formula  space group  theory  shear modulus [GPa]  Young's modulus [GPa]
Mn2FeGa3  P4/mmm  r²SCAN  64  161
SrBiO2Cl  Cmcm  r²SCAN  18  48
Sm3GaO6  Cmc2_1  r²SCAN  61  161
Hf2TiN3  P6_3/mmc  r²SCAN  151.2  382